4H-SiC(0001) surface with 1 ML OH (one per outermost Si atom), ordered monolayer of the aminosilane C15H35NSi (O-H* + R-SiMe2(NMe2) → O-SiMe2R* + HNMe2, R = undecyl), grafting density 3.05 molecules/nm², 1 per simulation cell | rev-vdW-DF2 (remark: this kind of calculation missed its lab check; on the hexagonally stacked one of this polytype's two terraces; such tilts were far too large; the reference surface relaxed to a lower form) | tilt of the tails from the surface normal 45 degrees
CuAl2 (space group I4/mcm), free-standing 1.12 nm thick (101) film, 18 atomic layers, both faces Al-terminated and cut 0.34 Å above the next Cu layer, with 4.3 O atoms/nm² adsorbed in an ordered layer on the top face, 300 K, current along [010] | PBEsol on rescaled r2SCAN geometries (remark: not checked against measurements; for the clean film: partly reconstructed from the ideal cut) | ratio to the clean film's ballistic conductance (along the same crystal direction) 0.857
amorphous In₂O₃, O atom (bonded to 4 In; 3.77 Å from the defect) at two interstitial H from a split H2 (charge 0; as one H on metal and a hydroxyl; the metals nearest to either H are In at 1.7 Å, In at 2.7 Å, In at 2.8 Å, In at 2.9 Å and In at 3.2 Å) | LAK on r2SCAN geometries (remark: such values missed their lab check; a learned potential made the glass; includes a lasting rearrangement of the glass) | quadrupole coupling C_Q of ¹⁷O -1.58 MHz
gas-phase protolysis Ni(CH2CHCH2)Cp + H2O2 → Ni(OOH)Cp + CH3CHCH2 | ωB97X-D3(BJ) | Ni-C distance (reacting bond in the first reactant) 1.94 Å | Ni-C Mayer bond order (reacting bond in the first reactant) 1.96 | Hirshfeld charge on the Ni in the first reactant 0.10 e | H-O distance (reacting bond in the second reactant) 0.97 Å | H-O Mayer bond order (reacting bond in the second reactant) 0.98
reaction AlH(CH₃)₂* → AlH(CH₃)* + CH₃* on Al/Ni-terminated NiAl(110) precovered with 3.7 (Cp) per nm², periodic surface cell of 1.64 square nanometres | harmonic transition-state theory on rev-vdW-DF2 (remark: this method missed its lab check on clean surfaces' barriers; the barrier may be far too high, as the path may not begin at the reactant's lowest pose; any barrier to entering the layer is left out) | log10 of the reaction probability per collision from the gas (300 °C, if the layer doesn't block it) -1.1
Q³ α-cristobalite SiO₂(101) surface (4.9 SiOH nm⁻²), band of the bend of OH bonded to Hf and Si (one mode per cell) at the reacting site before the step O-HfI3* + H2S → O-HfI2(SH)* + HI (earlier: HfI4 binds at O-H and loses I as HI), slab model with a cell area of 1.6 nm² | PBEsol (remark: not checked against measurements) | infrared intensity (per cell, field normal to the surface) 75 km/mol
C1 Zr1 (space group Fm3̄m), chromium diffusing interstitially | r2SCAN | Bader charge of Cr (at the transition state) 0.77 e | magnetic moment of Cr (at the transition state) 0 μB | relaxation volume (at the transition state) 18.9 Å³ | shortest Cr-C distance (at the transition state) 1.84 Å | shortest Cr-Zr distance (at the transition state) 2.10 Å
amorphous InGaO_x (In/Ga = 1/2), O atom (bonded to 2 In and 1 Ga; to 1 In and 2 Ga without the defect; 1.54 Å from the defect) at an O vacancy holding two H (charge +2; as one H on metal and a hydroxyl; the missing O was bonded to 2 In and 1 Ga; nearest metals Ga at 1.9 Å, In at 2.3 Å, In at 2.4 Å, In at 3.4 Å and Ga at 3.5 Å) | r2SCAN (remark: such values missed their lab check; a learned potential made the glass; includes a lasting rearrangement of the glass) | quadrupole coupling C_Q of ¹⁷O 4.97 MHz | field-gradient asymmetry η 0.12